First-principles data

| formula | space group | theory | theoretical bandgap energy [eV] |
|---|---|---|---|
| MgCdGa4S8 | P-4, #81 | r²SCAN | 2.98 |
| AgSe6Br2 | P-1, #2 | HSE06 | 0.52 |